Calculations on triclinic BaB2SiS6 (space group #1) with r2SCAN (remark: without LO-TO splitting) yield a top optical phonon of 703 cm⁻¹.